Computed values

1. bare monoclinic HfO2(001), surface Hf atom (bonded to 6 O, and to O of the adsorbate; 1.2 Å below the adsorbate-free surface's top heavy atom) beside intact adsorbed RuO4, coverage 0.95 per nm²: r2SCAN on r2SCAN+rVV10 geometries (remark: the surface is metastable, as it has a lower form; a bond of the surface opens) ground-state Bader charge of Hf 2.62 e, Hf Bader charge (core-hole state, incl. hole charge) 2.76 e